Computed values

H2/Ir(111) with 1.2 EtCp nm⁻² preadsorbed, 1.61 nm² of surface per periodic cell by RPBE//rev-vdW-DF2 (remark: the same calculation in rev-vdW-DF2 missed its lab check on clean surfaces) → adsorption energy (negative if bound) 0.01 eV
aniline adsorbed on dried amorphous SiO2, with strained, exposed Si and 1.4 free OH per nm², adsorbed without dissociation, 0.69/nm² by ωB97M-V//r²SCAN+rVV10 (remark: the same calculation in r2SCAN+rVV10 missed its lab check; one small patch, and a learned potential made the glass; the surface is metastable, as it has a lower form) → adsorption energy (negative if bound) -1.87 eV
AlHMe2 adsorbed on bare Si(100), with buckled dimers (p(2×2)), adsorbed without dissociation, 0.85/nm² by HSE06-D3//r²SCAN+rVV10 (remark: the same calculation in r2SCAN+rVV10 missed its lab check; counts from the monomer, though the vapour can be largely dimers; at best metastable, as a reacted form is lower in r2SCAN+rVV10) → adsorption energy (negative if bound) -1.62 eV
iPrOH adsorbed on amorphous HfO2 with 6.7 OH per nm², coverage 0.84 per nm², intact by RPBE-D3//r²SCAN+rVV10 (remark: not checked against measurements; one small patch, and a learned potential made the glass) → adsorption energy (negative if bound) -1.07 eV
Ru(cymene)(tmm) adsorbed on Ru(0001) precovered with 10.1 H per nm², 1.59 nm² cell, cymene: p-cymene, tmm: trimethylenemethane by r²SCAN+rVV10//rev-vdW-DF2 (remark: the same calculation in rev-vdW-DF2 missed its lab check on clean surfaces; the search may have missed a lower arrangement of the layer) → adsorption energy (negative if bound) -1.67 eV, change in adsorption energy from the clean surface (positive if weaker) 0.62 eV
Sn(acac)2 on a hydroxylated α-Al2O3(0001) slab with 15.3 nm⁻² bridging OH, adsorbed without dissociation, 0.73/nm² by RPBE-D3//r²SCAN+rVV10 (remark: not checked against measurements) → adsorption energy (negative if bound) -1.41 eV
SiMe3(OH) adsorbed on bare Cu(111), adsorbed without dissociation, 1.14/nm² by r²SCAN+rVV10 (remark: this method missed its lab check) → adsorption energy (negative if bound) -0.74 eV
1,2,4-triazole adsorbed on Mo(110), with half a layer of O in threefold hollows (2×1), adsorbed without dissociation, 0.89/nm² by vdW-DF2 (remark: not checked against measurements) → adsorption energy (negative if bound) -1.00 eV